DFT results

r2SCAN gives MgSrP$_3$O$_2$N$_5$ [P2$_1$/c, no. 14] an atomic volume of 11.8 Å³ per atom.

r2SCAN gives Cd7Ga [P-6m2] an atomic volume of 21.9 Å³ per atom.

r2SCAN+rVV10 predicts that Ga$_2$HgTe$_4$ [I-42m, no. 121] has an atomic volume of 31.7 Å³ per atom.

r2SCAN+rVV10 predicts that IrSr [Cmcm, no. 63] has an atomic volume of 27.5 Å³ per atom.

r2SCAN gives RuLaGe [P4/nmm, no. 129] an atomic volume of 22.2 Å³ per atom.

r2SCAN+rVV10 gives RbZnBr3 [C2/c] an atomic volume of 32.1 Å³ per atom.

r2SCAN+rVV10 gives TiThO$_4$ [I4$_1$/amd, no. 141] an atomic volume of 14.8 Å³ per atom.

HSE06 predicts that MgCu$_2$GeSe$_4$ [I-4, no. 82] has an atomic volume of 22.9 Å³ per atom.